crystal, case, method, remark, "lowest principal value of the elastic dipole (positive if it expands the crystal) (charge -1, Fermi level at the valence band top) [eV]", "middle principal value of the elastic dipole (positive if it expands the crystal) (charge -1, Fermi level at the valence band top) [eV]", "highest principal value of the elastic dipole (positive if it expands the crystal) (charge -1, Fermi level at the valence band top) [eV]"
4H-SiC, "O(i)–H(i), most stable configuration of each charge state", r²SCAN, not checked against measurements, 8.9, 13.3, 32.1